{"formula": "Fr2WOCl5", "sg": "I4mm", "case": "at 2 GPa", "xc": "PET-MAD-S 1.6 (machine-learned potential)", "remark": "without LO-TO splitting", "top optical phonon [cm-1]": 958}
{"formula": "SnGe7C4", "sg": "C2", "xc": "GGA-PBEsol", "energy of formation [eV/atom]": 0.57}
{"formula": "NbV3Au4", "sg": "I4/mmm", "xc": "GGA-PBEsol", "remark": "doubtful", "net moment [μB/atom]": 0.09}
{"formula": "rhombohedral LaCuO3", "xc": "r²SCAN+D3(BJ)", "density of states within about 0.2 eV of the Fermi level [states/eV per atom]": 0.252}